DFT results

Ru [Fm$\bar{3}$m, #225], fully relaxed (111)[11$\bar{2}$] shear deformation
functional: r2SCAN meta-GGA
bond length d of the most stretched Ru–Ru pair at a shear strain of 0%: 2.676 angstrom
bond length d of the most stretched Ru–Ru pair at a shear strain of 1.4%: 2.692 angstrom
bond length d of the most stretched Ru–Ru pair at a shear strain of 3.5%: 2.717 angstrom
bond length d of the most stretched Ru–Ru pair at a shear strain of 7%: 2.762 angstrom

Ru1 Si1 [Pm$\bar{3}$m, #221], (100) equi-biaxial tensile straining with free Poisson relaxation perpendicular to the plane
functional: r2SCAN meta-GGA
d(Ru–Ru) of the most stretched bond at a biaxial strain of 0%: 2.913 angstrom
d(Ru–Ru) of the most stretched bond at a biaxial strain of 0.8%: 2.936 angstrom
d(Ru–Ru) of the most stretched bond at a biaxial strain of 2%: 2.971 angstrom
d(Ru–Ru) of the most stretched bond at a biaxial strain of 4%: 3.030 angstrom
d(Ru–Ru) of the most stretched bond at a biaxial strain of 6%: 3.088 angstrom